GGA-PBEsol run on YbCdSn [P-62m] finished: density of states within about 0.2 eV of the Fermi level = 0.756 states/eV per atom
HISS run on Au₃Pd₂Ca₂ [No. 12], (001) surface, 12.8 Å film finished: density of states within about 0.2 eV of the Fermi level = 0.274 states/eV per atom